Simulation summary

GaN, F-As pair (F_i–As_N), charge 0, spin 1/2, about Cs symmetry, nucleus: Ga with 3 N at 1.90 to 1.92 Å and 1 As at 2.31 Å, 2.31 Å from the atom with the most spin | r2SCAN on HSE06 geometries (remark: this charge is never the stable one; the isotropic part lacks core polarization; in a test radical the isotropic part was over 25% off the all-electron value) | A_iso(⁶⁹Ga): 73.2 MHz | b(⁶⁹Ga) (axial hf term, A∥ = a + 2b): 53.8 MHz